| Crystal | Case | Method | Remark | Transition-state energy relative to the separately adsorbed products [eV] |
|---|---|---|---|---|
| SiH$_{3}$Cl* → SiH$_{2}$Cl* + H* on the Si-terminated NbSi$_{2}$(10$\bar{1}$2) surface with 3.9 N(CH$_{3}$)$_{2}$/nm² preadsorbed | 1.53 nm² surface supercell | RPBE//rev-vdW-DF2 | the layer rearranges into a higher form than its reference, and a lower one may exist | 0.79 |